{"formula": "SrAu2In", "sg": "R-3m", "xc": "DFT-PBEsol", "remark": "without LO-TO splitting", "highest zone-center phonon [cm⁻¹]": 150}
{"formula": "MgLiP", "sg": "P6_3mc, no. 186", "xc": "LAK", "remark": "doubtful: it includes the strain energy of another functional's geometry", "formation energy [eV per atom]": -0.76}
{"formula": "Sn3Ge3Se2Te4", "sg": "Cm, no. 8", "xc": "DFT (LDA)", "remark": "doubtful: the cell's symmetry or starting geometry may have kept it from a lower structure", "electron effective mass [electron masses]": 0.24}
{"formula": "Zn2Ag2Cu2Y", "sg": "Imm2, no. 44", "xc": "DFT (LDA)", "density of states within about 0.4 eV of the Fermi level [states/eV per atom]": 0.408, "energy of mixing from YCu4Zn2 and YAg4Zn2 in the I4/mmm structure [meV/atom]": 24.48}
{"formula": "InTl2CsBr4", "sg": "P2/m, no. 10", "xc": "DFT-r2SCAN", "formation energy [eV per atom]": -1.24}
{"formula": "Zn3MnN", "sg": "P4/mmm, no. 123", "xc": "DFT-r2SCAN", "volume [Å³ per atom]": 13.3}
{"formula": "Bi2AsSe2", "sg": "C2/m, no. 12", "xc": "DFT-PBEsol", "bulk modulus [GPa]": 38}
{"formula": "CuNiAuHf", "sg": "Pmmm, no. 47", "xc": "r²SCAN+rVV10", "volume [Å³ per atom]": 14.9}